First-principles data

Q: What does DFT (r2SCAN) give for a Si_Ni substitutional defect at the Σ5 (310)[001] symmetric tilt GB in NiSi2 (fluorite) (on an Ni site 0.2 Å from the boundary plane, one antisite atom per 0.92 nm²) (remark: not checked against measurements)?
A: The segregation energy relative to a substitutional site in bulk NiSi2 (negative = favorable segregation) is -1.60 eV.